crystal & symmetry & theory & remark & Pugh ratio (K/G) & longitudinal wave velocity [km s⁻¹] & shear wave velocity [km s⁻¹] & average acoustic velocity [km s⁻¹] & Debye characteristic temperature [K] & κph,min [W/m-K] \\
\hline
C₂H₅N₄O₃PZn & C2/c & r2SCAN+rVV10 & - & 2.71 & 3.84 & 1.91 & 2.14 & 290 & 0.88 \\
C₁₀H₁₅Br₂N₃Zn & P1̄ & r2SCAN+rVV10 & - & 2.82 & 2.79 & 1.37 & 1.54 & 209 & 0.64 \\
Mg₃Se₂S & Immm & r2SCAN & - & 1.42 & 6.04 & 3.64 & 4.03 & 445 & 1.0 \\
ZnFeZr₄ & P4/mcc & r2SCAN & metallic, and in good metals electrons carry most of the heat & 4.28 & 4.38 & 1.85 & 2.09 & 231 & 0.62 \\
Rh₅FeMg₂B₂ & P4/mbm & r2SCAN & metallic, and in good metals electrons carry most of the heat & 2.00 & 6.29 & 3.44 & 3.84 & 490 & 1.4 \\
Al₃PdCa₂ & P6₃/mmc & r2SCAN & metallic, and in good metals electrons carry most of the heat & 1.41 & 6.22 & 3.76 & 4.15 & 455 & 1.0 \\
CoFe₂Si & Immm & r2SCAN & metallic, and in good metals electrons carry most of the heat & 1.98 & 6.61 & 3.63 & 4.05 & 540 & 1.5 \\
copper titanate (CuTiO₃) & P1̄ & r2SCAN & - & 2.02 & 6.53 & 3.56 & 3.97 & 540 & 1.6 \\
ZrHfP & Pnma & r2SCAN & metallic, and in good metals electrons carry most of the heat & 1.79 & 5.13 & 2.90 & 3.23 & 364 & 0.87 \\
CaSrBaSeO₆ & F4̄3m & r2SCAN & - & 1.80 & 6.35 & 3.59 & 3.99 & 501 & 1.3 \\
CuRhNiFe & F4̄3m & r2SCAN & metallic, and in good metals electrons carry most of the heat & 2.97 & 5.56 & 2.68 & 3.01 & 390 & 1.1 \\
CuScY & Pnma & r2SCAN & metallic, and in good metals electrons carry most of the heat & 3.98 & 4.27 & 1.85 & 2.09 & 221 & 0.56 \\
GaCaSr₂ & P4/mmm & r2SCAN & metallic, and in good metals electrons carry most of the heat & 1.44 & 3.60 & 2.16 & 2.39 & 211 & 0.38 \\
W₂CuYO₈ & P2/c & r2SCAN & - & 2.74 & 4.54 & 2.25 & 2.53 & 327 & 0.95 \\
strontium metaborate (SrB₂O₄) & P2₁/c & r2SCAN & - & 1.59 & 7.26 & 4.25 & 4.71 & 649 & 1.9 \\
Ca7Tl3N2 & Cmmm & r2SCAN & metallic, and in good metals electrons carry most of the heat & 1.44 & 4.18 & 2.51 & 2.78 & 285 & 0.61 \\
Ni₉Mg₂O₁₃ & C2/m & r2SCAN+U & metallic, and in good metals electrons carry most of the heat & 2.70 & 6.84 & 3.41 & 3.82 & 543 & 1.7 \\
Ru₃TaSi₂ & P4/mmm & r2SCAN & metallic, and in good metals electrons carry most of the heat & 2.76 & 6.08 & 3.00 & 3.37 & 422 & 1.2 \\
InFe₂O₄ & C2/m & r2SCAN+U & - & 3.06 & 6.56 & 3.13 & 3.52 & 457 & 1.4 \\
BaSr2SnS4 & Imma & r2SCAN+rVV10 & - & 1.79 & 4.75 & 2.69 & 2.99 & 293 & 0.61 \\
Y5MgZn4 & P4/mmm & r2SCAN & metallic, and in good metals electrons carry most of the heat & 1.78 & 4.47 & 2.53 & 2.82 & 292 & 0.64 \\
Pd₅TaAs & P4/mmm & r2SCAN & metallic, and in good metals electrons carry most of the heat & 3.84 & 4.49 & 1.97 & 2.23 & 263 & 0.74 \\
Sr2PdIn2Sn4 & I4/mmm & r2SCAN & metallic, and in good metals electrons carry most of the heat & 4.21 & 3.19 & 1.35 & 1.53 & 151 & 0.36 \\
Zn₂MgSc₂ & P4/mbm & r2SCAN & metallic, and in good metals electrons carry most of the heat & 1.58 & 5.62 & 3.30 & 3.66 & 403 & 0.93 \\